Computed values

formula; space group; case; theory; remark; result
(110) GdMg3 surface; Fm-3m; 7.7 Å thick layer; DFT-HSE06; not the ground state; "spin polarization ratio near the Fermi energy 9.44 %; highest spin magnetic moment among all atomic sites 7.484 Bohr magnetons"
Fe2Ga2S5; -; In substituting for Fe in a sheet, 1 in 8; DFT (LDA); not the ground state; "spin polarization ratio near the Fermi energy -55.85 %; net spin magnetization integrated over the cell 24.69 Bohr magnetons; highest spin magnetic moment among all atomic sites 3.103 Bohr magnetons"
Au3CuIr2Ni10; Pmmm; -; DFT-r2SCAN; doubtful; "spin polarization ratio near the Fermi energy -54.51 %; highest spin magnetic moment among all atomic sites 0.790 Bohr magnetons"
Ti2Co3Al2; R3m; (11-20) surface, 5.5 Å film; DFT-r2SCAN; doubtful; "spin polarization ratio near the Fermi energy -3.44 %; highest spin magnetic moment among all atomic sites 1.705 Bohr magnetons"